First-principles data

GaF3(01-12) (6-fold coordinated site), reaction Ga(Me2amd)* + F* + H(Me2amd)(g) → Ga(Me2amd)2* + HF(g) (Me2amd = N,N'-dimethylacetamidinate) at a top Ga atom (originally bonded to 6 F), 2.01 nm² supercell | r²SCAN+rVV10 (remark: not checked against measurements; a state may be metastable) | reaction energy of the ligand uptake step 0.40 eV
6-coordinate surface site on α-AlF3(01-12), reaction Al(acac)2* + F* + Hacac(g) → Al(acac)3* + HF(g) at a top Al atom (originally bonded to 6 F), 1.92 nm² supercell | rev-vdW-DF2//r²SCAN+rVV10 (remark: not checked against measurements; a state may be metastable; crowded by its periodic images) | reaction energy of the ligand uptake step 0.83 eV
F-terminated bixbyite Y2O3(111) (3.1 F nm⁻²), reaction Y* + F* + H2(g) → YH* + HF(g) at a top Y atom (originally bonded to 3 O and 3 F), 1.94 nm² supercell | r²SCAN+rVV10 (remark: not checked against measurements) | reaction energy of the ligand uptake step 2.48 eV
β-ZrF4(100) carrying one extra ZrF4 formula unit, reaction Zr(NH2)2* + F* + NH3(g) → Zr(NH2)3* + HF(g) at the added Zr atom (originally bonded to 6 F), 1.54 nm² supercell | r²SCAN+rVV10 (remark: not checked against measurements; a state may be metastable) | reaction energy of the ligand uptake step 0.88 eV
F-covered monoclinic HfO2(-111), 18.3 F atoms/nm², reaction Hf(NMe2)3* + F* + Ga(NMe2)3(g) → Hf(NMe2)4* + GaF(NMe2)2(g) at a top Hf atom (originally bonded to 6 F; already out on the surface, 6.3 Å from its lattice site), rebuilt surface structure, A_cell = 1.31 nm² | ωB97M-V//r²SCAN+rVV10 (remark: not checked against measurements; includes a rearrangement of the surface; the surface has many rebuilt forms, and lower ones may exist; the surface is metastable, as it has a lower form) | reaction energy of the ligand uptake step -0.13 eV
clean CuO(111), reaction CuCl2* + PMe3(g) → CuCl2(PMe3)* at a top Cu atom (originally bonded to 3 O), 1.39 nm² supercell | RPBE//r²SCAN+rVV10 (remark: not checked against measurements; a state may be metastable; its electronic state is in doubt; r2SCAN+rVV10 distorts this crystal's cell) | reaction energy of the ligand uptake step -0.21 eV
SnF4(001), reaction Sn(OCH3)2* + F* + CH3OH(g) → Sn(OCH3)3* + HF(g) at a top Sn atom (originally bonded to 6 F), 1.65 nm² cell | HSE06-D3(BJ)//r²SCAN+rVV10 (remark: not checked against measurements) | reaction energy of the ligand uptake step 0.23 eV
GaN(0001) with 75 % F coverage relative to top-layer Ga, reaction Ga(hfac)2* + F* + Hhfac(g) → Ga(hfac)3* + HF(g) at a top Ga atom (originally bonded to 3 N and 3 F), 1.40 nm² supercell | rev-vdW-DF2//r²SCAN+rVV10 (remark: not checked against measurements; a state may be metastable; crowded by its periodic images; the polar slab has an unscreened field) | reaction energy of the ligand uptake step -0.29 eV
MgF2(110), reaction Mg(OiPr)* + F* + iPrOH(g) → Mg(OiPr)2* + HF(g) at a top Mg atom (originally bonded to 5 F), 1.58 nm² supercell | ωB97M-V//r²SCAN+rVV10 (remark: not checked against measurements; a state may be metastable) | reaction energy of the ligand uptake step 1.16 eV
NiF2(110), reaction Ni* + F* + H(Me2amd)(g) → Ni(Me2amd)* + HF(g) (Me2amd = N,N'-dimethylacetamidinate) at a top Ni atom (originally bonded to 5 F), 1.20 nm² cell | ωB97M-V//r²SCAN+rVV10 (remark: not checked against measurements) | reaction energy of the ligand uptake step -0.83 eV
HfF4(-111), reaction Hf(CH3)2* + F* + Al(CH3)3(g) → Hf(CH3)3* + AlF(CH3)2(g) at a top Hf atom (originally bonded to 6 F), 1.78 nm² supercell | RPBE//r²SCAN+rVV10 (remark: not checked against measurements) | reaction energy of the ligand uptake step 0.94 eV
ScF3(100) (6-fold coordinated site), reaction Sc* + F* + HCOOH(g) → Sc(HCOO)* + HF(g) at a top Sc atom (originally bonded to 6 F), 1.62 nm² supercell | rev-vdW-DF2//r²SCAN+rVV10 (remark: not checked against measurements) | reaction energy of the ligand uptake step -0.62 eV
CdF2(111), reaction Cd(OCH3)* + F* + Si(CH3)3(OCH3)(g) → Cd(OCH3)2* + SiF(CH3)3(g) at a top Cd atom (originally bonded to 7 F), 1.50 nm² supercell | ωB97M-V//r²SCAN+rVV10 (remark: not checked against measurements; a state may be metastable) | reaction energy of the ligand uptake step -0.19 eV
bare anatase TiO2(101), reaction Ti(CF3COO)* + CF3COOH(g) → Ti(CF3COO)2* + H* (on O) at a top Ti atom (originally bonded to 5 O), 1.55 nm² cell | ωB97M-V//r²SCAN+rVV10 (remark: not checked against measurements; a state may be metastable) | reaction energy of the ligand uptake step -0.90 eV
bare β-Ga2O3(010), reaction Ga(dmae)* + Hdmae(g) → Ga(dmae)2* + H* (on O) (dmae = 2-dimethylaminoethoxide) at a top Ga atom (originally bonded to 3 O), 1.37 nm² cell | rev-vdW-DF2//r²SCAN+rVV10 (remark: not checked against measurements; the surface is metastable, as it has a lower form) | reaction energy of the ligand uptake step -2.62 eV